cesium thallium indium selenide (CsTl3In4Se6) (C2/m, #12), (001) surface
functional: r²SCAN+rVV10
surface energy σ: 0.32 J/m2

Hf7Ta7O12H10 (P-4m2, #115), (102) surface
functional: r²SCAN+rVV10
surface energy σ: 2.07 J/m2

TiGe2N4 (P4122, #91)
functional: the learned potential PET-MAD, at its own relaxed structure and not DFT's
MLIP-relaxed volume: 10.16 Å3/atom
MLIP formation energy (MLIP-relaxed structures): -0.541 eV/atom
formation energy with respect to competing phases, with relaxations and energies from the same ML interatomic potential: 135 meV per atom

ZnMn2SiS5 (P21, #4)
functional: r²SCAN+rVV10
net magnetization: 0.00 μ_B/atom